optB88-vdW on rev-vdW-DF2 geometries predicts that an ordered monolayer of the alkyne C6H10 (R-C≡CH → RCC* + ½ H2, R = butyl) on bare Cu(111) (5.21 molecules per nm², 2 per cell) (remark: not checked against measurements; noisy by about 0.05 eV) has a WF of the uncoated surface of 5.08 eV.